We ran PET-OMat-S (machine-learned potential) on neutral Li on the Ir site in LiNbIrAl in F-43m, no. 216 (32-atom cell, chemical potentials of the pure elements) and found that its defect formation energy is 4.5 eV.
We ran DFT (PBEsol) on the neutral C self-interstitial in ZrCoC in P-62m, no. 189 (27-atom cell, chemical potentials of the pure elements) and found that its defect formation energy is 0.0 eV.